With r2SCAN+rVV10, we obtain for a Pca2_1 HfO₂ (100) slab in vacuum (6 cation layers) (polarization along c, 1×2 in-plane cell, no adsorbates, 1 Zr-for-Hf substitutions per 51 Å² cell, dopants one cation layer below the surface) (remark: not checked against measurements) a solution energy (taking up monoclinic ZrO2 and giving off monoclinic HfO2) of -0.037 eV per Zr and a change on doping in the vacuum-level step (face near the dopants minus far face) of -0.04 eV.